| Crystal | Symmetry | System | Theory | Bader charge on Ag for defect charge state q = -1 [e] |
|---|---|---|---|---|
| cubic ordered Mg₀.₁₂₅Zn₀.₈₇₅Se | F-43m | Ag dopant on a Mg site, ordered alloy | r²SCAN | 0.28 |